* Ba2ZnAs2 (space group Ibam), (010) surface: r2SCAN meta-GGA surface energy 0.4 J/m2
* A15 V3Au (space group Pm-3n), (111) surface: r2SCAN meta-GGA surface energy 2.4 J/m2
* Ca2Au3In5(010) slab (space group Cmc2_1, #36): r2SCAN+rVV10 surface energy 0.9 J/m2
* yttrium disilicide (YSi2) (space group Cmmm, #65), (111) facet: r2SCAN meta-GGA surface energy 0.8 J/m2
* PtTe5(100) slab (space group P2/m, #10): r2SCAN meta-GGA surface energy 0.2 J/m2
* Zr4Ru(110) slab (space group I4/m, #87): r2SCAN meta-GGA surface energy 1.6 J/m2
* Ca4YO(BO3)3 (space group Cm), (130) surface: r2SCAN+rVV10 surface energy 1.2 J/m2
* Sc8CN3(0001) slab (space group R-3m, #166): r2SCAN meta-GGA surface energy 1.4 J/m2
* Nb2NiSi2(110) slab (space group Immm, #71), treated as non-magnetic: r2SCAN meta-GGA surface energy 2.4 J/m2
* LiLa2TaO6(10-2) slab (space group P2_1/c, #14): r2SCAN meta-GGA surface energy 1.0 J/m2
* TiV2Cr(100) slab (space group Immm, #71): r2SCAN meta-GGA surface energy 2.1 J/m2
* Fe4AlGe(01-12) slab (space group P3m1, #156): r2SCAN meta-GGA surface energy 1.6 J/m2
* SbAs3Te6(100) slab (space group Cm, #8): r2SCAN+D4 surface energy 0.2 J/m2
* Li2SnSe3(010) slab (space group Cc, #9): r2SCAN+rVV10 surface energy 0.5 J/m2
* Cd3BeTe4(310) slab (space group P-43m, #215): r2SCAN meta-GGA (remark: perhaps lowered by a distortion) surface energy 0.4 J/m2
* LaYO2(O2) (space group P21/m), (20-1) surface: r2SCAN meta-GGA surface energy 0.7 J/m2